{"formula": "Zn3Ta2O8", "sg": "C2/c", "xc": "LDA", "remark": "doubtful: it includes the strain energy of another functional's geometry", "formation energy [eV atom⁻¹]": -2.55}
{"formula": "Mo₂Se₃Te", "case": "two-dimensional (2D) nanosheet", "xc": "HSE12s", "calculated largest spacing between adjacent energy levels near the Fermi level [eV]": 1.764, "calculated E_gap (HOMO-LUMO) [eV]": 1.764}
{"formula": "barium iridium trioxide (BaIrO₃)", "sg": "P6₃mc", "case": "(112̄0) surface plane, slab thickness = 11.4 Å", "xc": "PBEsol", "work function [eV]": 4.11}
{"formula": "Ag₅SF₄", "sg": "I4/m", "xc": "PBEsol", "remark": "without LO-TO splitting", "highest optical phonon frequency at Γ [cm⁻¹]": 317}
{"formula": "Ti3Ni4", "sg": "R-3", "case": "Be substituting for Ni (14-fold site), 1 in 16", "xc": "PBEsol", "near-Fermi-level density of states (DOS, window half-width ≈ 0.4 eV) [states/eV per atom]": 0.879}
{"formula": "CuPbF6", "sg": "R-3", "xc": "HSE06", "largest local spin magnetic moment μ_spin [Bohr magnetons]": 0.875}
{"formula": "ZrTeSe₄", "sg": "C2/m", "case": "neutral missing Te atom (v_Te), relative to the pure elements, supercell of 36 atoms", "xc": "r2SCAN+rVV10", "remark": "doubtful: it includes the strain energy of another functional's geometry", "energy of formation [eV]": 1.32}
{"formula": "rock salt zirconium(III) nitride", "xc": "AM05", "near-Fermi-level density of states (DOS, window half-width ≈ 0.4 eV) [states/eV per atom]": 0.325}
{"formula": "Cd₄Zn₂Se₅Te", "sg": "Cm", "case": "neutral missing Cd atom (v_Cd) (site 4 of 4), relative to the pure elements, supercell of 36 atoms", "xc": "PBEsol", "energy of formation [eV]": 2.96}
{"formula": "MgIrCoAl", "sg": "F-43m", "case": "Zn substituting for Co, 1 in 8", "xc": "r2SCAN", "unit cell dimension a [Å]": 5.975, "average distance from the impurity site to the 8 nearest atoms [Å]": 2.660, "relative change in mean atomic volume [%]": 1.552}
{"formula": "Ir₃Zn₂Ga", "sg": "Cmmm", "xc": "r2SCAN", "formation energy [eV atom⁻¹]": -0.34}
{"formula": "Ba₂MoCrO₆", "sg": "Fm3̄m", "case": "Nb substituting for Mo (Nb_Mo), site fraction 1/4", "xc": "HSE06", "remark": "doubtful", "total magnetization of the cell [Bohr magnetons]": 9, "largest local spin magnetic moment μ_spin [Bohr magnetons]": 2.807}